First-principles data

Au3TiMg2(101) surface (space group P4/mmm, No. 123), 6.0 Å film
functional: r2SCAN+D3(BJ)-ATM
net magnetic moment: 0.2 μB per atom

AgPd2Ti2, (100)-oriented slab, about 15 Å thick (on the ordered crystal's own axes), with Ni for the outermost Pd
functional: HSE06
net magnetic moment: 0.3 μB per atom

NiCoFe8Mn4 (space group C2, No. 5)
functional: PBEsol
remark: doubtful: it relaxed to a cell whose proportions differ from the given one's by over 8%
net magnetic moment: 0.0 μB per atom

RhMnTiHf(110) surface (space group P4mm, No. 99), 10.9 Å film
functional: vdW-DF2
net magnetic moment: 0.2 μB per atom

GaCo3Sc4 (space group P4/mmm, No. 123)
functional: r2SCAN
net magnetic moment: 0.2 μB per atom

Mn3Au4 (space group I4/mmm), (110) surface, 9.3 Å film
functional: PBEsol
remark: not the ground state
net magnetic moment: 1.7 μB per atom

Co5Cu (space group P-6m2), (11-20) surface, 6.2 Å film
functional: HSE06
remark: doubtful: the run may have ended in a false, metastable or unconverged electronic or spin state
net magnetic moment: 1.6 μB per atom

InAu5Mn (space group P4/mmm, No. 123)
functional: LDA
net magnetic moment: 0.6 μB per atom

FeSbO4 (space group Cmmm)
functional: LDA
net magnetic moment: 0.7 μB per atom

MnIr2Al4 (space group R-3m), (0001) surface, 13.4 Å film
functional: HSE06
net magnetic moment: 0.5 μB per atom

CuAgCo2(11-20) surface (space group R3m, No. 160), 7.8 Å film
functional: TM
net magnetic moment: 0.9 μB per atom

FeSb2O6 (space group P42/mnm, No. 136)
functional: HSE06
net magnetic moment: 0.4 μB per atom

PdCo(10-10) surface (space group P-3m1, No. 164), 9.1 Å film
functional: PBEsol
net magnetic moment: 1.0 μB per atom

NiCoLaP2(100) surface (space group I-4m2, No. 119), 5.7 Å film
functional: r2SCAN+rVV10
remark: doubtful
net magnetic moment: 0.0 μB per atom

AlMnWMo (space group F-43m, No. 216)
functional: PBEsol
net magnetic moment: 0.5 μB per atom

CaVAs2O8 (space group C2/m), (100) surface, 4.0 Å film
functional: r2SCAN
net magnetic moment: 0.1 μB per atom

ScFeSi, (100) film, about 10 Å thick (on the ordered crystal's own axes)
functional: SOGGA
net magnetic moment: 0.2 μB per atom

Fe3Co3Pt2Ni2 (space group P4mm), (110) surface, 3.9 Å film
functional: r2SCAN
net magnetic moment: 1.7 μB per atom

NiYSiN, (100)-oriented slab, about 7 Å thick (on the ordered crystal's own axes), with Cu for the outermost Ni
functional: PBEsol
remark: doubtful
net magnetic moment: 0.0 μB per atom

Al4Fe3(100) surface (space group I4/mmm, No. 139), 5.9 Å film
functional: HISS
remark: doubtful: the cells may be in different spin or electronic states, so their differences needn't come from the stated change
net magnetic moment: 1.1 μB per atom

BaMo2F8 (space group Immm), (010) surface, 8.3 Å film
functional: r2SCAN+D3(BJ)
remark: not the ground state
net magnetic moment: 0.5 μB per atom

Ru2Cr(10-10) surface (space group P63/mmc, No. 194), 14.2 Å film
functional: MVS
remark: doubtful
net magnetic moment: 0.2 μB per atom

CdVI4 (space group C2/m, No. 12), nanosheet, 1 layer
functional: rVV10
net magnetic moment: 0.5 μB per atom

Y3Co2, (0001) film, about 12 Å thick, with Dy for the outermost Y
functional: PBEsol
net magnetic moment: 1.0 μB per atom

hcp Co (space group P63/mmc), (0001) surface, 13.9 Å film
functional: r2SCAN
net magnetic moment: 1.8 μB per atom

Ir2MnHf(110) surface (space group Fm-3m, No. 225), 8.9 Å film
functional: v2-sregTM
net magnetic moment: 1.1 μB per atom

CoFe2B2(101) surface (space group P4/mbm, No. 127), 6.3 Å film
functional: HSE06
net magnetic moment: 1.4 μB per atom

rutile CrO2 (space group P42/mnm), (100) surface, 4.4 Å film
functional: rev-vdW-DF2+U
net magnetic moment: 0.7 μB per atom

GaCo4Mn3 (space group I4/mmm, No. 139)
functional: PBEsol
remark: doubtful: it relaxed to a cell whose proportions differ from the given one's by over 8%
net magnetic moment: 1.5 μB per atom

U2BiN2 (space group I4/mmm)
functional: r2SCAN
net magnetic moment: 0.6 μB per atom

PtNi2 (space group I41/amd), (001) surface, 5.5 Å film
functional: r2SCAN
net magnetic moment: 0.8 μB per atom

FeBi2F8 (space group C2/m)
functional: revPBE0
net magnetic moment: 0.4 μB per atom